PBEsol on r2SCAN+rVV10 geometries gives a shorted capacitor of polar (Pca21) Hf0.5Zr0.5O2 (001) between Ti-ended TiN(111) electrodes (8 cation planes thick, ordered alloy, rock-salt TiN strained to fit the film, abrupt single-domain model, polarization counted from cubic fluorite, with Ru in place of the metal of the electrode's first plane at its top interface, polarized toward the top interface) (remark: not checked against measurements; the reference film became distorted at an interface) a change of the top interface's conduction-band barrier relative to the unmodified interface of 2.08 eV.
r2SCAN with HSE06 band edges gives the point defect Rh_Al in InAlP2 in P-4m2, tetragonal (at the chemical-potential limit giving the lowest formation energy, Δμ(Rh) = -1.3 eV, Δμ(Al) = -1.03 eV (elemental references)) (remark: not checked against measurements) an energy of formation for net charge +2 with the electron chemical potential at the VBM of 1.68 eV, an energy of formation for net charge -1 with the electron chemical potential at the VBM of 3.64 eV, an energy of formation for net charge -2 with the electron chemical potential at the VBM of 5.59 eV and an energy of formation for net charge -3 with the electron chemical potential at the VBM of 8.30 eV.
HSE06 on r2SCAN geometries predicts that an O atom (bonded to 2 Ga and 2 Zn at 1.92 to 2.08 Å) in amorphous Ga-Zn-O with Ga:Zn = 1:1 (pristine structure from quench run 3) (remark: such values missed their lab check; a learned potential made the glass) has a nuclear quadrupole coupling constant C_Q of ¹⁷O of 3.12 MHz.
PBEsol predicts that the band of the antisymmetric Si-N stretch of NH2 bonded to two Si (mixed with the bend of NH bonded to two Si; 2 modes per cell) at the reacting site after the step N-MoF5* + NH3 → N-MoF4(NH2)* + HF (earlier: MoF6 binds at N-H and loses F as HF; one surface proton had also moved) on β-Si3N4(0001) with 6.0 NH2 and 6.0 NH per nm² (1.5 nm² cell) (remark: not checked against measurements; the product may have lower forms; less sure, as it couples to atoms that were held; rough, from few k-points) has an infrared band strength per cell, summed over the two in-plane axes of 280 km/mol.